Calculated properties

Calculations on Rh5RuAl6 (space group Cmmm) with DFT-HSE06 yield an electronic density of states near the Fermi level (within about 0.4 eV) of 0.112 states/eV per atom, a Hill shear modulus of 133.5 GPa, an isotropic Young's modulus in the Voigt–Reuss–Hill (VRH) scheme of 333.5 GPa, a Poisson's ratio (Hill) of 0.249, a v_L (polycrystal) of 6.958 km/s and a transverse sound velocity v_t of the polycrystalline aggregate of 4.024 km/s.
With DFT-r2SCAN, we obtain for In3BSb4 (space group P4/mmm) a volume of 26.3 A^3/atom.
Calculations on CaNi3SiGe3O12 (space group R-3) with DFT-r2SCAN (remark: doubtful) yield a hole effective mass (harmonic mean over directions) of 5.212 m₀.
With HSE06@PBE, we obtain for lithium bismuthate (LiBiO3) (space group R3c) (using the LiNbO3 cell parameters) a computed direct band gap of 2.284 eV. As measured, unstrained LiBiO3 (Pccn) has an optical gap of 1.7 eV (diffuse reflectance).
Calculations on Cu2PbSeS2 (space group Cc) (on the lattice of Cu2GeSeS2) with DFT (LDA) yield an electronic density of states near the Fermi level (within about 0.4 eV) of 0.398 states/eV per atom.
With DFT-PBEsol, we obtain for LaY3Ge2Mo2O16 (space group C2) ((010) plane strained biaxially by +1.5%) (remark: doubtful) a hole effective mass (harmonic mean over directions) of 3.847 m₀.
With rev-vdW-DF2, we obtain for SnPSe (space group Pnna) a m_e* of 0.45 m₀.
With DFT-PBEsol, we obtain for Hf4WN4 (space group I4/m) a volume of 12.0 A^3/atom.